reaction CH3OH* → CH3* + OH* on Ru(0001) precovered with 2.9 tmm per nm², 1.02 nm² cell, tmm: trimethylenemethane
functional: r2SCAN+rVV10//rev-vdW-DF2
remark: the same calculation in rev-vdW-DF2 missed its lab check on clean surfaces' barriers; a lower path, on which other bonds change too, may exist; only an estimate, as no saddle converged
activation barrier from the adsorbed reactant: 1.84 eV
reverse activation barrier from the separately adsorbed products: 2.69 eV
energy of the transition state relative to the gas-phase reactant: 1.54 eV

AlN(10-10) with each uppermost Al singly capped by F and each uppermost N by H, at 8.6 adsorbed HF per nm², removal of one surface atom as AlF3(g), 0.93 nm² supercell
functional: RPBE//r2SCAN+rVV10
remark: not checked against measurements; a rebuilt layer, which a real surface needn't reach; an upper bound
removal energy (at the easiest site found, with any ligands taken from the surface): 2.12 eV

clean amorphous Al2O3 surface, one impact of a neutral 25 eV Ar atom, incident along the normal, aimed at a point 0.1 Å from the middle of the widest gap between the top atoms, trajectory axis 0.60 Å from O sitting 1.6 Å below the top and 1.78 Å from Al sitting 1.7 Å below the top, slab temperature 0 K, depth below the host's uppermost atom (above it counts as negative)
functional: r2SCAN molecular dynamics
remark: one trajectory, not a mean; a learned potential made the glass
depth of the projectile (at 45.1 fs): 1.38 Å
depth of the projectile (at 86.9 fs): 1.66 Å
depth of the projectile (at 137.7 fs): 0.73 Å
depth of the projectile (at 173.8 fs): -0.48 Å
depth of the projectile (at 189.9 fs): -1.10 Å
depth of the projectile (at 221.6 fs): -2.32 Å

pristine p(2×2)-reconstructed Si(100) with buckled dimers, C atom (bonded to 2 H, N and C; one of 6 alike) of intact adsorbed Ta(NtBu)(NEt2)3, adsorbed at an areal density of 0.42/nm²
functional: r2SCAN ΔSCF on r2SCAN+rVV10 geometries
remark: not checked against measurements; at best metastable, as a reacted form is lower
core-level C 1s binding-energy shift (relative to C bonded to 2 H, N and C in gaseous Ta(NtBu)(NEt2)3, a mean over 6 such atoms): -0.27 eV
initial-state part of the C 1s shift (relative to C bonded to 2 H, N and C in gaseous Ta(NtBu)(NEt2)3, a mean over 6 such atoms): 1.38 eV
final-state (screening) part of the C 1s shift (relative to C bonded to 2 H, N and C in gaseous Ta(NtBu)(NEt2)3, a mean over 6 such atoms): -1.65 eV

amorphous oxide of In and Ga in the atomic ratio 1:2, O atom (neighbours Ga at 1.88 Å (which has 4 O), Ga at 2.01 Å (5 O), In at 2.16 Å (5 O), In at 2.45 Å (5 O); 1.63 Å from the defect) at an O vacancy (charge +2; the missing O was bonded to 2 In and 1 Ga; nearest metals In at 2.1 Å, Ga at 2.2 Å, In at 2.5 Å, In at 2.9 Å and In at 3.1 Å)
functional: r²SCAN
remark: not checked against measurements; a learned potential made the glass; includes a lasting rearrangement of the glass; without the cell's charged background, about 0.2 eV higher per unit of positive charge; with the core hole its sign may differ
initial-state O 1s binding-energy shift (relative to its element's mean in the defect-free film): 0.80 eV
initial-state O 1s binding-energy shift (relative to the same atom without the defect): 0.76 eV

TaN (tantalum nitride) (P-62m), aluminum dopant on a nitrogen site, Δμi ≤ 0 and vacancy E_f ≥ 0 as the only bounds on the rich limits, no limits from other compounds
functional: PBEsol on r2SCAN geometries
remark: not checked against measurements; may not be converged with the cell's size
solution energy (Ta-rich, Al from bulk Al): 6.32 eV
solution energy (N-rich, Al from bulk Al): 9.01 eV

exchange reaction ZrF4(g) + SiH2Cl2(g) → ZrHF3(g) + SiHCl2F(g)
functional: PW6B95-D3(BJ)//ωB97X-D3(BJ)
remark: not checked against measurements
transition-state enthalpy at 298 K (relative to the separated reactants, singlet path, step 2 of 2): 59.1 kJ/mol

RuCl2(CO)3* → RuCl(CO)3* + Cl* on Al/Ru-terminated RuAl(110)
functional: harmonic transition-state theory on rev-vdW-DF2
remark: this method missed its lab check on barriers; the barrier may be too low, as DFT didn't follow the whole path; it probably has a faster way to split
log10 of the forward rate constant in s⁻¹ (200 °C): 11.0
log10 of the forward rate constant in s⁻¹ (300 °C): 11.2
log10 of the forward rate constant in s⁻¹ (400 °C): 11.3
log10 of the backward rate constant in s⁻¹ (300 °C, per site at unit coverages): 5.1
log10 of the reaction probability per collision from the gas (300 °C): 0.0

NbSi2 (niobium disilicide) (P6_222), rhenium in an interstitial position
functional: PBEsol on r2SCAN geometries
remark: not checked against measurements
solution energy (against bulk Re): 4.10 eV

3C-SiC(001)-2×1:H, reaction SiH4(g) + H* → SiH3* + H2(g) (exchange with a surface group; the molecule's Si atom gives one of its own H atoms to the leaving group, and takes the surface's) at a surface Si atom, 1.52 nm² supercell
functional: transition-state theory on r2SCAN+rVV10
remark: not checked against measurements
log10 of the rate of crossing the barrier in s⁻¹ (from the gas at 1 Torr, per free site, 1100 °C): -2.2
log10 of the rate of crossing the barrier in s⁻¹ (from the gas at 1 Torr, per free site, 1350 °C): -0.8
log10 of the rate of crossing the barrier in s⁻¹ (from the gas at 1 Torr, per free site, 1600 °C): 0.2

single Mg adatom on bare CoSi2(111), ending in a Si-Co-Si trilayer
functional: RPBE
remark: the same calculation in r2SCAN+rVV10 missed its lab check on barriers
hopping diffusion barrier in the easiest direction: 0.734 eV

monoclinic zirconia (P2_1/c), hydrogen in an interstitial position paired with a strontium dopant on a zirconium site, most stable configuration of each charge state
functional: DD-r2SCAN
remark: not checked against measurements
relaxation volume (charge -1, Fermi level at the valence band top): 17.8 Å³
relaxation volume (charge -1, Fermi level at the conduction band bottom): 17.5 Å³
slope of the formation energy with tensile biaxial strain in the (001) plane (charge -1, Fermi level at the valence band top): -309 meV/%
slope of the formation energy with tensile strain under uniaxial stress along [100] (charge -1, Fermi level at the valence band top): -161 meV/%

F on O's site in amorphous In-Ga-Zn oxide (In:Ga:Zn = 3:1:2), mean over sites
functional: HISS + transition-state theory with r2SCAN prefactors
remark: a learned potential made the glass; not checked against measurements; a lower hop is often missed; one hop doesn't show how mobile it is
log10 of the lowest-barrier hop's rate per second (charge +1, F moves to another place, at 100 °C): -3.5
log10 of the lowest-barrier hop's rate per second (charge +1, F moves to another place, at 250 °C): 1.1
log10 of the lowest-barrier hop's rate per second (charge +1, F moves to another place, at 400 °C): 3.6

α-cristobalite SiO2(101) at a hydroxyl coverage of 4.9 nm⁻² (one OH per silanol Si), reaction O-Si(SiCl3)Cl2* + iPrOH → O-Si(SiCl3)Cl(OiPr)* + HCl (co-reactant's ligand exchange; following O-H* + Si2Cl6 → O-Si(SiCl3)Cl2* + HCl; the grafted Si is bonded to one O of the surface; SiCl3 = trichlorosilyl), cell area 1.63 nm²
functional: HSE06-D3(BJ)//r2SCAN+rVV10 with a CCSD(T) cluster correction
remark: r2SCAN+rVV10 missed its lab check on barriers; a higher saddle may lie on the way
activation barrier (from the adsorbed state): 0.71 eV
transition-state energy (relative to the separated reactants): -0.16 eV
reverse barrier (from the adsorbed products): 0.68 eV

added Mn atom in a-SiCN:H (H content 39 at.%), q = 0, mean over supercells
functional: r²SCAN
remark: the glass is a bond-switching model
Bader charge of Mn (at the transition state of migration): 0.91 e
net spin moment (at the transition state of migration): 5 μB
distance from Mn to its nearest atom (at the transition state of migration): 1.74 Å
strain energy of the glass (at the transition state of migration): 4.16 eV

non-crystalline In–Ga–Zn oxide with [In]:[Ga]:[Zn] = 5:1:6, O atom (bonded to 1 In, 1 Ga and 2 Zn; to 1 In and 3 Zn without the defect; 3.43 Å from the defect) at an O vacancy holding one H (charge +1; as H on metal; the missing O was bonded to 4 Zn; nearest metals Zn at 1.9 Å, Zn at 1.9 Å, Zn at 1.9 Å, Zn at 2.2 Å and Ga at 3.4 Å)
functional: LAK on r2SCAN geometries
remark: such values missed their lab check; a learned potential made the glass
quadrupole coupling C_Q of ¹⁷O: 2.25 MHz

clean Ag(111), ordered monolayer of the alcohol C12H26O (R-OH → RO* + ½ H2, R = dodecyl), 3.97 molecules/nm², 2 per cell
functional: optB88-vdW on rev-vdW-DF2 geometries
remark: not checked against measurements
reaction energy per molecule (from the uncoated surface and the gas, negative if favourable): -1.17 eV

β-Si3N4(10-10) with 4.5 NH2 and 4.5 NH per nm², band of the symmetric N-H stretch of NH2 bonded to Si (one mode per cell) at the reacting site after the step N-H* + Hf(NMe2)4 → N-Hf(NMe2)3* + HNMe2, 1.3 nm² cell
functional: PBEsol
remark: such values missed their lab check in r2SCAN+rVV10; the product may have lower forms
harmonic wavenumber: 3418 cm-1

(CH3)2NNH2* dissociation to CH3N(CH2)NH2* and H* on the Mo(110) surface at a Cp precoverage of 2.3 nm⁻², supercell area of 1.75 nm²
functional: harmonic transition-state theory on r2SCAN+rVV10//rev-vdW-DF2
remark: the same calculation in rev-vdW-DF2 missed its lab check on clean surfaces' barriers; may be too fast, as any rise to the separated fragments isn't counted
log10 of the forward rate constant in s⁻¹ (200 °C): 9.9
log10 of the forward rate constant in s⁻¹ (300 °C): 10.3
log10 of the forward rate constant in s⁻¹ (400 °C): 10.6

hydroxyl-covered m-HfO2(-111) with terminal OH at 2.3/nm², bridging OH at 2.3/nm² and H2O at 2.3/nm², surface Hf atom (bonded to 6 O, and to O of the adsorbate; 2.0 Å below the adsorbate-free surface's top heavy atom) beside intact adsorbed MoO2Cl2, adsorbed at an areal density of 0.76/nm²
functional: r2SCAN on r2SCAN+rVV10 geometries
remark: a bond of the surface opens
Bader charge of Hf (ground state): 2.67 e
Bader charge of Hf (with the core hole, counting its charge): 2.82 e

TaB2 (tantalum diboride) (P6/mmm), one C atom captured by the Ta monovacancy, C coordinated to 3 B, host B in off-lattice positions
functional: r²SCAN
remark: not checked against measurements; the real crystal is probably full of vacancies, unlike this ideal one
binding energy of interstitial C to the vacancy (positive if they attract, without zero-point energy): 0.96 eV
binding energy of interstitial C to the vacancy (positive if they attract, with zero-point energy): 0.97 eV

amorphous In-Ga oxide (In:Ga = 2:1), O atom (bonded to 2 In and 1 Ga; 2.08 Å from the defect) at interstitial H (charge -1; as a hydroxyl; nearest metals In at 2.8 Å, In at 2.8 Å, In at 3.0 Å, In at 3.0 Å and In at 3.2 Å)
functional: HSE06 on r2SCAN geometries
remark: such values missed their lab check; a learned potential made the glass; metals trap two of the electrons, and in HSE06 such forms are almost never as stable as charge +1; includes a lasting rearrangement of the glass
quadrupole coupling C_Q of ¹⁷O: 3.16 MHz

CdSe (cadmium selenide) (F-43m), sheared along [11-2] on (111), cell otherwise free to relax
functional: r²SCAN
true shear stress (at 1.4% shear strain): 0.15 GPa
true shear stress (at 3.5% shear strain): 0.35 GPa
true shear stress (at 7% shear strain): 0.65 GPa
true shear stress (at 10.5% shear strain): 0.90 GPa
true shear stress (at 14% shear strain): 1.11 GPa
true shear stress (at 17.5% shear strain): 1.27 GPa

non-crystalline In–Ga–Zn oxide with [In]:[Ga]:[Zn] = 1:3:6, Zn atom (neighbours O at 1.93, 1.99 and 2.00 Å; H at 1.65 Å; nearest metal Zn at 2.84 Å; 1.65 Å from the defect) at an O vacancy holding one H (charge -1; as H on metal; the missing O was bonded to 1 In, 1 Ga and 2 Zn; nearest metals Zn at 1.9 Å, Zn at 2.0 Å, Ga at 2.0 Å, In at 2.2 Å and Zn at 2.8 Å)
functional: LAK on r2SCAN geometries
remark: such values missed their lab check; a learned potential made the glass; it may ionize in a larger cell; metals trap two of the electrons, and in HSE06 such forms are almost never as stable as charge +1
quadrupole coupling C_Q of ⁶⁷Zn: 17.8 MHz
field-gradient asymmetry η: 0.37

zincblende boron nitride, argon in an interstitial position, ground-state configuration along the migration path
functional: HSE06
remark: a rival form or path lies close; not checked against measurements
lowest principal value of the elastic dipole (positive if it expands the crystal) (charge 0): 19.6 eV
middle principal value of the elastic dipole (positive if it expands the crystal) (charge 0): 19.6 eV
highest principal value of the elastic dipole (positive if it expands the crystal) (charge 0): 104.5 eV

layered hexagonal (held flat) AlN with Mg on 8.33% of the cation sites and Hf on 8.33% of the cation sites, clamped to the wurtzite phase's (0001) plane at -2% biaxial strain, one quasi-random Al40Mg4Hf4N48 cell
functional: r2SCAN+rVV10
mean Bader charge of Al: 2.52 e
mean Bader charge of Mg: 1.69 e
mean Bader charge of Hf: 2.32 e
mean Bader charge of N: -2.44 e

non-crystalline In–Ga–Zn oxide with [In]:[Ga]:[Zn] = 4:2:3, Ga atom (bonded to 4 O; 3.69 Å from the defect) at an O vacancy (charge 0; the missing O was bonded to 2 In and 2 Zn; nearest metals Zn at 1.8 Å, In at 1.9 Å, Zn at 2.1 Å, In at 2.4 Å and Ga at 3.4 Å)
functional: r²SCAN
remark: such values missed their lab check; a learned potential made the glass
quadrupole coupling C_Q of ⁷¹Ga: -9.2 MHz
field-gradient asymmetry η: 0.49

Cl_O in amorphous Ga-Zn oxide (Ga:Zn = 1:1), at an O site with original bond lengths of 1.86 and 1.87 Å (Ga–O) and 1.93 Å (Zn–O), EF at the CBM, relative to ½Cl2 and ½O2
functional: HSE06 (relaxed in HSE06)
remark: a learned potential made the glass; not checked against measurements; one site in one model; the ion has left its site, so it's more like an interstitial near a neutral vacancy
formation energy (charge -1): 2.45 eV

Hf at the coincidence interface of Mo(110) with bcc Ta(110), one solute atom per 0.63 nm², matched at 9:8 surface cells, rotated by 19.5°, Ta strained by 1.1% and 1.1%
functional: RPBE
remark: not checked against measurements; an idealized interface, with no sites tried inside the Ta; an atom of the conductor has entered the other material
segregation energy from a substitutional site in bulk Mo (negative if bound) (most stable site): 0.15 eV

O dangling bond with one Si back-bond near the SiO2/Si(001) interface (model 3), 5.3 Å into the amorphous SiO2 from interface 1, total charge 0, reaction: O-H → bare O + H on a nearby anion
functional: HISS + transition-state theory with a kT/h prefactor
remark: one path at one site in one model; not checked against measurements
log10 of the zero-point-corrected forward rate per second (at 125 °C): -25.0
log10 of the zero-point-corrected forward rate per second (at 400 °C): -9.3
log10 of the zero-point-corrected reverse rate per second (at 125 °C): 7.5
log10 of the zero-point-corrected reverse rate per second (at 400 °C): 9.9

gaseous In2(C4H7O3)2(Me)4 in the saturated vapor over solid In2(C4H7O3)2(Me)4 (C4H7O3 has SMILES COC(=O)C(C)[O-]), molecular crystal, space group P1, 1 formula unit per primitive cell
functional: PBE0-D4//rev-vdW-DF2
remark: the same calculation in rev-vdW-DF2 missed its lab check on differences between like compounds; melting and decomposition are ignored; this method overstates metal-organics' vapor pressures, on average over tenfold; a very soft mode may overstate the entropy and pressure
mole fraction (at the temperature where the vapor pressure is 1 Torr): 1

hexagonal gallium nitride, hydrogen in an interstitial position paired with a fluorine dopant on a nitrogen site, spin state with total moment 0 μB for defect charge +3 and 1 μB for defect charge +2
functional: HSE06
remark: one charge is never the lowest (negative U); the pair isn't bound at some charges; one vibration describes it poorly; from an extrapolated curve; such values missed their lab check
Huang Rhys factor (charge +2, from the geometry of charge +3): 27